First-principles data

At the r2SCAN level, Ti$_{2}$PdSi$_{2}$(1 0 0) [P4/mbm] (6.2 Å film) shows a surface energy σ of 2.1 J/m^2.